formula & method & remark & static dielectric constant \\
\hline
amorphous Si73B27 oxynitride with 53% N & r2SCAN & a learned potential made the glass & 5.67 \\
melt-quenched amorphous 74SiO$_{2}$-21MgO-5GeO$_{2}$ (mol%) & r2SCAN & a learned potential made the glass & 5.09 \\
melt-quenched amorphous 66SnO$_{2}$-18ZnO-16GeO$_{2}$ (mol%) & r2SCAN & a learned potential made the glass & 13.8 \\
melt-quenched amorphous 63.6HfO$_{2}$-33.8ZrO$_{2}$-2.6La$_{2}$O$_{3}$ (mol%) & r2SCAN & a learned potential made the glass & 22.0 \\
melt-quenched amorphous Ge$_{40}$As$_{10}$Te$_{43}$S$_{7}$ & r2SCAN & a learned potential made the glass & 21.6 \\
melt-quenched amorphous 49.4SiO$_{2}$-16.2B$_{2}$O$_{3}$-13.6Al$_{2}$O$_{3}$-20.8GeO$_{2}$ (mol%) & r2SCAN & a learned potential made the glass & 4.48 \\
melt-quenched amorphous Hf$_{0.82}$La$_{0.1}$Al$_{0.08}$O$_{1.12}$N$_{0.527}$ & r2SCAN & a learned potential made the glass & 22.7 \\
melt-quenched amorphous 49.3La$_{2}$O$_{3}$-50.7ZrO$_{2}$ (mol%) & r2SCAN & a learned potential made the glass & 25.1 \\
amorphous Hf55Al31Ti14 oxide & r2SCAN & a learned potential made the glass & 17.3 \\
melt-quenched amorphous Si$_{0.57}$Ca$_{0.43}$O$_{0.569}$N$_{0.668}$ & r2SCAN & a learned potential made the glass & 11.1 \\
amorphous Si59Al27B14 oxynitride with 5% N & r2SCAN & a learned potential made the glass & 4.70 \\
amorphous Zr77Al23 oxynitride with 19% N & r2SCAN & a learned potential made the glass & 22.2 \\
melt-quenched amorphous 43.2Ta$_{2}$O$_{5}$-16.8Al$_{2}$O$_{3}$-30.4WO$_{3}$-9.6TiO$_{2}$ (mol%) & r2SCAN & a learned potential made the glass & 13.9 \\
melt-quenched amorphous 45.9ZnO-36.5SnO$_{2}$-17.6Ga$_{2}$O$_{3}$ (mol%) & r2SCAN & a learned potential made the glass & 13.2 \\
melt-quenched amorphous La$_{0.64}$Si$_{0.2}$Hf$_{0.16}$O$_{0.672}$N$_{0.672}$ & r2SCAN & a learned potential made the glass & 24.7 \\
melt-quenched amorphous 48.2Al$_{2}$O$_{3}$-30.4B$_{2}$O$_{3}$-21.4SiO$_{2}$ (mol%) & r2SCAN & a learned potential made the glass & 6.17 \\